Simulation summary

Crystal; Symmetry; Functional; Remark; Largest spin moment on one atom [μB]
CuSiF6; P-31c; DFT (r2SCAN); -; 0.829
VNdO3; Pm-3m; PBEsol+U+SOC; doubtful; 3.067